First-principles data

Sr3Sc2HfO9 (space group P-3m1) / LDA / electronic density of states near the Fermi level (within about 0.4 eV): 0.727 states/eV per atom
Mn2B (space group Fddd), +2.4% shear strain between [001] and [100] / AM05 / electronic density of states near the Fermi level (within about 0.4 eV): 0.971 states/eV per atom
LuScTe2 (space group P-3m1), keeping the LuScSe2 lattice / PBEsol / electronic density of states near the Fermi level (within about 0.4 eV): 0.365 states/eV per atom
Hf5Al4 (space group P63/mcm) / optB88-vdW / electronic density of states near the Fermi level (within about 0.4 eV): 0.822 states/eV per atom